tetragonal ordered Mg0.2Cd0.8S (I-4m2)
functional: r²SCAN
volume: 24.8 Å³ per atom

hexagonal LuNaO2 (P63/mmc), at 4 gigapascals
functional: PBEsol
volume: 12.6 Å³ per atom

rhombohedral Ga6InP7 (R3m)
functional: PBEsol
hole mass (harmonic mean over directions): 0.297 m_e
shear modulus (Hill average): 48.56 GPa
Young's modulus (Hill average): 121.5 GPa
elastic constant C11: 153.2 GPa
elastic constant C12: 48.16 GPa

orthorhombic BeCaSrP2 (Cmc21)
functional: PBEsol
remark: doubtful
mean electronic relative permittivity: 9.460
mean lattice thermal conductivity at 300 K: 3.021 W/(m K)
mean lattice thermal conductivity at 300 K with a single isotope of each element: 3.032 W/(m K)
long-wavelength refractive index (mean over directions): 3.076

tetragonal ordered RhZn0.5Mg0.5 (P4/mmm)
functional: LDA
computed band gap: 0.00 eV

InGaP2 (P3m1)
functional: HSE06
computed smallest direct gap: 1.460 eV
observed: Ga0.5In0.5P (alloy, F-43m): band gap = 1.98 eV

tetragonal PtCu (P4/mmm)
functional: HSE06
computed band gap: 0.00 eV

tetragonal PtK2F4 (P4/mmm)
functional: PBEsol
formation energy: -2.08 eV per atom

cubic V4SiS8 (F-43m)
functional: PET-OMat-S (machine-learned potential)
bulk modulus: 73 GPa

rhombohedral potassium hexafluoroplatinate(V) (KPtF6) (R-3)
functional: OFR2
density of states within about 0.2 eV of the Fermi level: 1.264 states/eV per atom

monoclinic NbTa2S6 (Cm)
functional: optPBE-vdW
computed band gap: 0.00 eV

trigonal Al2Co2Si (P-3m1), uniaxially strained by -2% along [0001]
functional: HISS
computed band gap: 0.00 eV

monoclinic ordered Sc0.6In0.4N (C2/m)
functional: r²SCAN
remark: without LO-TO splitting
highest zone-center phonon: 594 cm⁻¹

tetragonal Ga2MgTe4 (P-42m)
functional: PBEsol
elastic constant C33: 37.84 GPa
elastic constant C44: 16.69 GPa
Poisson's ratio (Hill average): 0.297
longitudinal speed of sound in a polycrystal: 3.179 km/s
transverse speed of sound in a polycrystal: 1.707 km/s
elastic Debye temperature: 179.8 K

rhombohedral BTe (R-3m)
functional: r2SCAN+D3(BJ)
remark: without LO-TO splitting
highest zone-center phonon: 1000 cm⁻¹

tetragonal CuMo2 (I4/mmm)
functional: TPSS
density of states within about 0.2 eV of the Fermi level: 1.080 states/eV per atom
mean Fermi velocity: 2.599 10⁵ m/s